## WCl5/amorphous SiO2 adsorption system, dried surface with strained, exposed silicon and 1.4 free OH per nm², coverage 0.69 per nm², reacted: its W on 1 O, 1 of its Cl on 1 Si, inserted into a surface bond, and in the surface 1 Si-O bond opened
rev-vdW-DF2//r2SCAN+rVV10 results
remark: the same calculation in r2SCAN+rVV10 missed its lab check; one small patch, and a learned potential made the glass; the surface is metastable, as it has a lower form; other products may be lower
E_ads for reactive adsorption from the gas phase (negative if exothermic): -1.78 eV

## Cl2 on the 2×1 Si(100) surface, each dimer half OH- and half H-terminated, with the OH ends all on one side of the row, coverage 0.85 per nm², reacted: split into 2 × Cl (on Si), 1 Cl-Cl bond opened
r2SCAN+rVV10 results
remark: not checked against measurements; other products may be lower
E_ads for reactive adsorption from the gas phase (negative if exothermic): -3.82 eV